Calculated properties

1. ZnSnO3 in non-crystalline form, reaction Sn-O + H2 → Sn-H + H-O of one molecule with one Sn-O bond, at one 1.96 Å bond picked for a low transition state, with the attacked Sn bonded to 5 O, and the leaving O to 2 Zn and 1 Sn at angles of 104° and 124° to the bond: r²SCAN+rVV10 (remark: barely checked against measurements; a learned potential made the glass; probably about 0.2 eV too low, to judge by coupled cluster on molecules; the search is unsure in glasses with a metal; reducing the cations instead may be far more favourable; the attacked bond doesn't fully break; a higher saddle may lie on the way) activation barrier (from the molecule's lowest state beside the bond) 0.44 eV
2. H-Si(100) surface (2×1, 1 H on each dimer atom), etch step (*Si)2(*SiH)Si• + CHF3(g) → (*Si)2(*SiH)SiF + CHF2(g) (the dangling bond taking F from CHF3), 1.18 nm² cell: HSE06-D3(BJ)//r²SCAN+rVV10 with a ωB97M-V cluster correction (remark: r2SCAN+rVV10 missed its lab check on barriers; semilocal DFT tends to lower or remove radicals' barriers) activation barrier (from the adsorbed state) 1.52 eV, transition-state energy (relative to the separated reactants) 1.37 eV, reverse barrier (from the adsorbed products) 1.85 eV, overall barrier (largest rise from any state to a later one, desorption included) 1.52 eV
3. W(110) surface, no adsorbates or surface termination groups, reaction NMe2* → MeN=CH2* + H* (ligand's decomposition on a metal; following HNMe2 → NMe2* + H), 1.13 nm² cell: rev-vdW-DF2//r²SCAN+rVV10 activation barrier 0.50 eV, reverse barrier 1.30 eV
4. hydrogen-passivated Si0.5Ge0.5(100)-2×1 surface with a single H bonded to every dimer atom, etch step H2O2(g) → H2O (near the surface, with no covalent bond to it) + O (on the site's neighbour Ge and a further Ge), with the surface's Ge-Ge parted (the first reaction of H2O2 near the Si-Ge back bond of (*Ge)(*GeH)(*Si)SiH), near the site: one Ge that starts bonded to Si at 2.40, Ge at 2.43, Ge at 2.45 and Ge at 2.45 Å, 1.22 nm² cell: HSE06-D3(BJ)//r²SCAN+rVV10 (remark: r2SCAN+rVV10 missed its lab check on barriers; another bond may react more easily; one random arrangement of the alloy) activation barrier (from the adsorbed state) 1.20 eV, transition-state energy (relative to the separated reactants) 0.91 eV, overall barrier (largest rise from any state to a later one) 1.20 eV
5. Cu(111) surface, no adsorbates or surface termination groups, reaction WCl4* → WCl3* + Cl* (further dissociation; following WCl5 → WCl4* + Cl*; the grafted W is bonded to seven Cu of the surface), 0.88 nm² cell: rev-vdW-DF2//r²SCAN+rVV10 (remark: not checked against measurements) activation barrier 0.30 eV, reverse barrier 0.10 eV
6. bare GaAs(110), etch step PF3(g) → F (on 1 Ga) + PF2 (on 1 As) (PF3 breaking its P-F bond), 1.35 nm² cell: r²SCAN+rVV10 (remark: not checked against measurements) activation barrier (from the adsorbed state) 0.71 eV, transition-state energy (relative to the separated reactants) 0.17 eV, reverse barrier 0.32 eV, overall barrier (largest rise from any state to a later one) 0.71 eV
7. FSG (SiOF) with 7 at.% F (modeled as Si36F8O68), reaction Si-O + H2S → Si-SH + H-O of one molecule with one Si-O bond, at the bond with the lowest transition state found: PBE0-D3(BJ) on r²SCAN+rVV10 geometries (remark: barely checked against measurements; the glass is a bond-switching model; probably about 0.2 eV too low, to judge by coupled cluster on molecules) activation barrier (from the molecule's lowest state beside the bond) 1.72 eV
8. La2Hf2O7 in non-crystalline form, reaction La-O + NH3 → La-NH2 + H-O of one molecule with one La-O bond, at one 2.41 Å bond picked for a low transition state and for a low product, with the attacked La bonded to 6 O, and the leaving O to 1 Hf and 2 La at angles of 86° and 117° to the bond: r²SCAN on r²SCAN+rVV10 geometries (remark: barely checked against measurements; a learned potential made the glass; other bonds change too; probably about 0.2 eV too low, to judge by coupled cluster on molecules; the search is unsure in glasses with a metal; next to no barrier is left with zero-point energy) activation barrier (from the molecule's lowest state beside the bond) 0.14 eV
9. uncovered In0.5Ga0.5As (110) crystal face, etch step Cl2(g) → Cl (on 1 As) + Cl (on 1 Ga) (Cl2 breaking its Cl-Cl bond), 1.46 nm² cell: r²SCAN+rVV10 (remark: not checked against measurements; the alloy is an ordered stand-in) activation barrier (from the start of the path) 0.03 eV, transition-state energy (relative to the separated reactants) -0.67 eV, reverse barrier 2.22 eV
10. α-cristobalite SiO2(101) with 4.9 single silanols per nm², reaction O-H* + SiCl4 + NMe3 → O-SiCl3* + NMe3·HCl (first ligand exchange), 1.63 nm² cell: HSE06-D3(BJ)//r²SCAN+rVV10 with a ωB97M-V cluster correction (remark: r2SCAN+rVV10 missed its lab check on barriers; a lower path may exist) activation barrier (from the adsorbed state) 0.76 eV, transition-state energy (relative to the separated reactants) -0.64 eV, reverse barrier (from the adsorbed products) 2.07 eV, overall barrier (largest rise from any state to a later one, desorption included) 1.53 eV
11. H-terminated Ge(001)-(2×1) except at the reaction site, reaction BCl3(g) → BCl2* + Cl* (dissociative adsorption; BCl2 goes to the Ge atom and Cl to the Sn atom) at neighbouring atoms of two dimers in one row (bare Ge and bare Sn), 2.56 nm² cell: r²SCAN+rVV10 (remark: this method missed its lab check on barriers; no saddle was found) activation barrier (from the start of the path) 0.00 eV
12. hexagonal La2O3(0001) hydroxylated to 10.0 OH/nm², reaction O-H* + O-AlMe(OiPr)* → (O)2Al(OiPr)* + CH4 (later ligand exchange; following O-H* + AlMe2(OiPr) → O-AlMe(OiPr)* + CH4; the grafted Al is bonded to one O and one OH of the surface), 1.20 nm² cell: HSE06-D3(BJ)//r²SCAN+rVV10 (remark: r2SCAN+rVV10 missed its lab check on barriers; may be largely strain) activation barrier 1.50 eV, reverse barrier (from the adsorbed products) 1.67 eV